| crystal | symmetry | functional | result | expt. |
|---|---|---|---|---|
| Hf₅Fe₄Au | P4/mmm | optB86b-vdW | average DOS within approximately ±0.2 eV of the Fermi level 0.549 states/eV per atom | - |
| In6PBi2Sb3 | Cm | SCAN | average DOS within approximately ±0.4 eV of the Fermi level 0.090 states/eV per atom | - |
| Mn3Al2Si | Cmmm | HSEsol | average DOS within approximately ±0.2 eV of the Fermi level 0.428 states/eV per atom; spin polarization around the Fermi energy -35.59 %; max. atomic spin moment m_s 3.215 Bohr magnetons | - |
| layered perovskite Sr₂TiO₄ | - | PBEsol | ΔE_f -3.2 eV/atom | formation enthalpy = -2287.4 kJ/mol (298 K) |